{"compound": "m-HfO2", "system": "(In(Hf) + Nb(Hf)) complex, spin-1/2 center with charge +1 and roughly C1 symmetry", "method": "DFT-HSE06", "net spin on all the Hf atoms [electrons]": -0.03, "net spin on all the In atoms [electrons]": 0.00, "net spin on all the Nb atoms [electrons]": 0.00, "net spin on all the O atoms [electrons]": 1.03}